Computed values

According to scalar-relativistic LDA, an isolated neutral C–Ag atom pair (lowest electronic state found, head-on collision, by centre-of-mass energy) (remark: not checked against measurements) has a distance of closest approach (at 1000 eV) of 0.412 Å and a distance of closest approach (at 3000 eV) of 0.2653 Å.
At the ωB97M(2)//PBE0-D3(BJ) level, the gas-phase reaction [TaEt5]2 → 2 TaEt5 (remark: not checked against measurements; the dimer is a loose pair) shows a dissociation enthalpy at 298 K of -3.2 kJ/mol.
According to PBEsol, randomly distributed Si_Ir substitutional defects in iridium (Ir) (Fm3̄m) (2.9 per 100 lattice sites) has a shortest distance from Si to the nearest Si of 2.93 Å, a shortest distance from Si to the nearest Ir of 2.47 Å and a shortest distance from Ir to the nearest Ir of 2.62 Å.
At the HSE06 level, an O vacancy near the interface of amorphous Al2O3 on amorphous In3GaZn2O8 (3.2 Å into the amorphous Al2O3 from interface 1, at a site bonded to 3 Al) (remark: one site in one model) shows a net spin moment (charge state 0) of 0.00 μB and a shortest distance across the vacancy, Al-Al (charge state 0) of 2.58 Å.
According to r2SCAN+rVV10, the reaction Hf-N + HF → Hf-F + H-N of one molecule with one Hf-N bond in vitreous Hf₂Si₂O₅N₂ (at one 2.21 Å bond picked as typical, with the attacked Hf bonded to 5 O and 1 N, and the leaving N to 1 Si and 3 Hf at angles of 99°, 104° and 120° to the bond, before the molecule comes) (remark: a learned potential made the glass) has a Bader charge of the attacked Hf of 2.65 e and a Bader charge of the leaving N of -1.98 e.
At the BEEF-vdW on rescaled rev-vdW-DF2 geometries level, Sb_Rh in RhSi(011) (structure type MnP, Si termination, depth 3.3 Å) (axes b < a < c) (remark: the same calculation in rev-vdW-DF2 missed its lab check on pure metals; a whole plane shifted sideways, so it may depend on the slab's size; metastable, as a structure with a displaced host atom lies lower) shows a substitution energy (Sb taken from gaseous SbH3 minus 3/2 H2, Rh returned to solid Rh) of 2.21 eV.
According to r2SCAN+rVV10, the etch step (*Si)2(*SiF)SiF → the surface without it + SiF2(g) (SiF2 leaving, with its neighbour's F) on (2×1) Si(100) with F on every dimer atom, one each (1.18 nm² cell) (remark: this method missed its lab check on barriers; for the first to leave a perfect terrace; the products lie above the transition state; the saddle covers only part of the step) has an activation barrier of 1.99 eV.
At the r2SCAN+rVV10 level, cluster of 3 Sb atoms on freestanding single-layer MoS₂ with one S vacancy per 16 top-layer S sites (lowest heaped or upright form) shows a shortest Sb-Sb distance within the cluster of 2.68 Å, a shortest distance to a surface S atom of 2.56 Å, a net Bader charge on the cluster of 0.39 e, a net Hirshfeld spin moment on the cluster of 0.6 μB and an adhesion energy against the free cluster frozen in this shape (positive if bound) of 3.25 eV.
At the ωB97X-D3(BJ) level, gaseous ScCl2 (name: scandium dichloride) shows a zero-point energy of 0.053 eV.
At the r2SCAN level, an O atom (bonded to 3 Ga; 2.56 Å from the defect) at interstitial H (charge -1; as H on metal; nearest metals Zn at 1.7 Å, Ga at 1.7 Å, Ga at 3.1 Å, Ga at 3.4 Å and Zn at 3.5 Å) in amorphous phase of In-Ga-Zn-O with 2:2:1 cation stoichiometry (remark: not checked against measurements; a learned potential made the glass; usually not the lowest form at this charge; without the cell's charged background, about 0.2 eV higher per unit of positive charge; with the core hole its sign may differ) shows an initial-state O 1s binding-energy shift (relative to its element's mean in the defect-free film) of 0.29 eV and an initial-state O 1s binding-energy shift (relative to the same atom without the defect) of -0.02 eV.
At the r2SCAN on r2SCAN+rVV10 geometries level, a C atom (bonded to 3 H and Al; one of 2 alike) of intact adsorbed AlHMe2 on (2×2)-O/Ru(0001) (0.25 ML, hcp hollow) (coverage 0.99 per nm²) (remark: partly dissociated, with a bond stretched by over 18%; at best metastable, as a reacted form is lower) shows a Bader charge of C (ground state) of -0.71 e, a Bader charge of C (with the core hole, counting its charge) of -1.38 e and an adsorbate's gain of Bader electrons with the core hole (which overstates the charge transfer) of 0.24.
According to ωB97X-D3(BJ), gaseous InMe2(NiPr2)⁻ (doublet, anion of: (diisopropylamido)dimethylindium) has a In-C distance (center to ligand) of 2.224 Å, a In-N distance of 2.146 Å, a C-In-C angle of 111 degrees, a smallest C-In-N angle of 102 degrees and a largest C-In-N angle of 108 degrees.
At the rev-vdW-DF2 level, an adlayer of RhCp on Rh(211) (1.78 nm² cell) (remark: not checked against measurements; a forced packing, past saturation) shows a mean formation energy per adsorbate (5.1 per nm², against Rh(s), CH4(g) and H2(g)) of 5.35 eV.
According to r2SCAN-D4//ωB97X-D3(BJ), the gas-phase dissociative ionization e⁻ + GaPhCl2 → GaPhCl⁺ + Cl + 2 e⁻ (remark: not checked against measurements) has a thermochemical threshold energy at 0 K of 11.23 eV.
At the HSE06-D3//r2SCAN+rVV10 level, aniline adsorbed on dried amorphous SiO2, with strained, exposed Si and 1.4 free OH per nm² (coverage 0.69 per nm², intact) (remark: the same calculation in r2SCAN+rVV10 missed its lab check; one small patch, and a learned potential made the glass; the surface is metastable, as it has a lower form) shows an adsorption energy (negative if bound) of -1.85 eV.
At the dielectric-dependent r2SCAN hybrid on r2SCAN geometries level, the non-dissociated screw dislocation in zinc(II) sulfide (ZnS) (F4̄3m) (Burgers vector 1/2⟨110⟩, line along ⟨110⟩, core structure: shuffle set, in the middle of a six-membered ring, dipole array with cores 19 Å apart) (remark: not checked against measurements) shows a line energy (core and elastic parts) of 0.616 eV/Å.